Task: estimate the DFT (r2SCAN) result for Ir2S3 (space group R-3c).
Answer: atomization energy per atom with SOC 4.82 eV/atom
Experiment gives Ir2S3 (Pbcn) a cohesive energy of 5.06 eV per atom.